[r²SCAN+U] ZnNi₃Mn₅F₁₈ (P321): heat of formation = -2.67 eV per atom
[HSE] Li₂MgCdSb₂ (P4̄m2): heat of formation = -0.57 eV per atom
[r²SCAN+rVV10] Li₄NbO₂F₃ (P6₃/mmc): heat of formation = -2.98 eV per atom
[r²SCAN] HfGe2O6 (P42/mnm): heat of formation = -2.39 eV per atom
[r²SCAN] Eu₂OsH₆ (I4/mmm): heat of formation = -0.52 eV per atom
[r²SCAN] PaZrAs₂ (R3̄m), spin-restricted: heat of formation = -1.26 eV per atom
[r²SCAN] YbNiBeSi₂ (I4̄m2): heat of formation = -0.62 eV per atom
[r²SCAN] CaPt3Ge2 (P6/mmm): heat of formation = -0.69 eV per atom
[r²SCAN+rVV10] K₃SbS₂F₄ (P1): heat of formation = -2.16 eV per atom
[r²SCAN] MnPdBe₂ (Fm3̄m): heat of formation = -0.36 eV per atom
[r²SCAN+rVV10] Tl₄Au₅Te₄ (C2/m): heat of formation = -0.18 eV per atom
[r²SCAN+U+rVV10] MnScTiO₄ (C2/m): heat of formation = -3.12 eV per atom
[r²SCAN+U] Cs₂TiVCl₆ (P3̄m1): heat of formation = -2.01 eV per atom
[r²SCAN+U] Sr₃Fe₂W₂O₁₂ (R3): heat of formation = -2.53 eV per atom
[r²SCAN] SrO (R3m): heat of formation = -2.84 eV per atom [observed: SrO (NaCl type, Fm-3m): formation enthalpy = -592 kJ/mol (298 K)]
[r²SCAN] AgSn2As2 (R-3m): heat of formation = 0.04 eV per atom
[r²SCAN+D4] SCl4 (P-1): heat of formation = -0.28 eV per atom
[r²SCAN+U] Fr₂MnTeO₆ (C2/m): heat of formation = -1.49 eV per atom
[r²SCAN] TiCuSn (P6₃mc): heat of formation = -0.24 eV per atom
[r²SCAN+U] KNa₂MnF₆ (P1̄): heat of formation = -2.97 eV per atom
[HSEsol] MgZn₂BeTe₄ (I4̄): heat of formation = -0.64 eV per atom
[r²SCAN] NiPS (C2/c): heat of formation = -0.45 eV per atom
[GGA-PBE] NaMnO₄ (I4₁/a): heat of formation = -1.46 eV per atom
[PBE0] KSc(SO4)2 (R-3m): heat of formation = -2.12 eV per atom